Computed values

IrMo2O6 (space group No. 136) by SCAN (remark: the magnetic order is undecided) -> magnetic moment per atom 0.11 Bohr magnetons per atom
AlFeRhTi (space group No. 131) by HSE -> calculated E_gap 0.34 eV
B6Y2Zr (space group No. 191), (10-13) face by r²SCAN -> surface energy per unit area 2.14 J/m2
AlBe3CuO5 (space group No. 160) by r²SCAN -> magnetic moment per atom 0.00 Bohr magnetons per atom
As4Si2W (space group No. 187) by r²SCAN -> volume 22.7 A^3/atom
AsGeLaO6 (space group No. 149) by HSE -> magnetic moment per atom 0.00 Bohr magnetons per atom
AlCaCu2 (space group No. 166), (0001) face by r²SCAN -> work function Φ 2.61 eV
Cs2HgZn2GeTe6 (space group C2/c), (111) surface by r²SCAN (remark: perhaps lowered by a distortion) -> surface energy per unit area 0.25 J/m2